Computed values

InAl4N2As3 (space group R3m) by vdW-DF-cx (remark: doubtful: it includes the strain energy of another functional's geometry) → ΔE_f -0.3 eV per atom
tetragonal Ag2GaO4 (silver gallium oxide) (space group I4_1/a) by MACE-MPA-0 (machine-learned potential) → ΔE_f -0.7 eV per atom
rhombohedral BeZn2S3 (beryllium zinc sulfide) (space group R3m) by r2SCAN meta-GGA → ΔE_f -1.0 eV per atom
orthorhombic intermetallic V5In (space group Cmmm) by PET-MAD-S 1.6 (machine-learned potential) → ΔE_f 0.0 eV per atom
rhombohedral intermetallic Ni2Ag3 (space group R-3m) by DFT (PBEsol) → ΔE_f 0.2 eV per atom
trigonal RbNaZn2As2 (rubidium sodium zinc arsenide) (space group P-3m1) by DFT (PBEsol) → ΔE_f -0.4 eV per atom
Ti4AuInC2 (space group P-6m2) by BEEF-vdW → ΔE_f -0.7 eV per atom
trigonal Mg3P2 (magnesium phosphide) (space group P-3m1) by DFT-LDA → ΔE_f -0.7 eV per atom [lab value: Mg3P2 (Ia-3): formation enthalpy -464.6 kJ/mol (298 K, relative to white phosphorus)]
rhombohedral KCa2InBr6 (potassium calcium indium bromide) (space group R3) by DFT (PBEsol) → ΔE_f -1.8 eV per atom
tetragonal intermetallic Ti3MoWAl (space group I4/mmm) by OFR2 → ΔE_f -0.2 eV per atom
orthorhombic LuGaO3 (lutetium gallium oxide) (space group Imma) by BLYP+D3 (remark: doubtful: it includes the strain energy of another functional's geometry) → ΔE_f -2.8 eV per atom
tetragonal K2PdH2 (potassium palladium hydride) (space group I4/mmm) by DFT-LDA → ΔE_f -0.4 eV per atom
orthorhombic Rb2TaNbO6 (rubidium tantalum niobium oxide) (space group Amm2) by SOGGA (remark: doubtful: it includes the strain energy of another functional's geometry) → ΔE_f -2.6 eV per atom
AgHg2ScSe4 (space group I-42m) by DFT (PBEsol) → ΔE_f -0.5 eV per atom
tetragonal MoFe3Si2 (molybdenum iron silicide) (space group P4/mmm) by DFT-LDA → ΔE_f -0.5 eV per atom
orthorhombic Li2 Na1 S1 Se8 (space group Imm2) by MACE-MPA-0 (machine-learned potential) (remark: doubtful: it relaxed to a cell whose proportions differ from the given one's by over 8%) → ΔE_f -0.4 eV per atom
orthorhombic O7 Si2 Sr1 Zr1 (space group Cmcm) by SevenNet-l3i5+D3(BJ) (machine-learned potential) → ΔE_f -3.1 eV per atom
tetragonal intermetallic Sr2BaCd (space group P4mm) by r2SCAN meta-GGA → ΔE_f -0.2 eV per atom
Zr6PdSb (space group Pm-3) by r2SCAN meta-GGA → ΔE_f -0.4 eV per atom
trigonal intermetallic Ru2Al3 (space group P-3m1) by AM05 → ΔE_f -0.4 eV per atom
tetragonal Ag2 Mg1 Se4 Si1 (space group I-42m) by BEEF-vdW → ΔE_f -0.5 eV per atom
triclinic As4 O2 S1 Se3 (space group P1) by PBEsol+D3(BJ) (remark: doubtful: this method may have relaxed the cell to another structure than the given one) → ΔE_f -0.4 eV per atom
tetragonal ordered In0.25Ga0.75As (space group P-4m2) by DFT (PBEsol) → ΔE_f -0.3 eV per atom
trigonal As1 B3 In1 P3 (space group P3m1) by PET-MAD-S 1.6 (machine-learned potential) → ΔE_f -0.1 eV per atom